Simulation summary

According to ωB97X-D3(BJ), gaseous TiF(NH3) (name: amminefluorotitanium) (remark: a ground state's spin is unsure) has a Hirshfeld charge on the Ti atom of 0.12 e, a Hirshfeld charge on the F atom of -0.36 e, a Hirshfeld charge on the ammine ligand of 0.24 e, a Hirshfeld spin population on the Ti atom of 2.86, a Hirshfeld spin population on the F atom of 0.02 and a Hirshfeld spin population on the ammine ligand of 0.11.